First-principles data

TaNbMo2C2 (P3m1) by PBEsol → heat of formation -0.41 eV/atom